First-principles data

monoclinic potassium manganese oxide KMnO2 (space group C2/m) (bands: r2scan) was studied in constrained RPA (on r2SCAN's bands without spin), where its repulsion U in the frontier d bands by constrained RPA equals 4.8 eV, its Hund's coupling J in the frontier d bands by constrained RPA equals 0.49 eV, its ratio U/W of the frontier d bands by constrained RPA equals 2.08 and its ratio of the cost of moving an electron between two ions to its orbitals' spread by hopping equals 5.05.